First-principles data

## Ti₇WC₆N₂ (Pm, monoclinic), molybdenum at the titanium position (site 1 of 7), 1 in 14
r2SCAN+rVV10 results
energy of substitution: 2.10 eV

## ZrSiO₄ (zirconium silicate) (I4₁/amd, tetragonal), hydrogen at the oxygen position, 1 in 24
TM results
remark: doubtful: it includes the strain energy of another functional's geometry
energy of substitution: 6.47 eV

## CsCu₃S₂ (P3̄m1, trigonal), selenium at the sulfur position, 1 in 12
r2SCAN+D3(BJ) results
energy of substitution: 0.46 eV

## MoP (P3m1), Y substituting for Mo, 1 in 18
N12 results
remark: doubtful: it includes the strain energy of another functional's geometry
energy of substitution: 1.08 eV

## Zr₄CoAg (P4/mcc, tetragonal), hafnium at the zirconium position, 1 in 16
PET-OMat-S (machine-learned potential) results
energy of substitution: -0.01 eV

## A15 Cr₃Ge, gold at the chromium position, 1 in 24
DFT-r2SCAN results
energy of substitution: 2.63 eV

## URuSn (P31m, trigonal), indium at the tin position, 1 in 9
MACE-MPA-0 (machine-learned potential) results
energy of substitution: 0.57 eV

## NiSi (nickel monosilicide) (Pmmn, orthorhombic), antimony at the silicon position, 1 in 16
DFT (LDA) results
remark: doubtful: it includes the strain energy of another functional's geometry
energy of substitution: 2.30 eV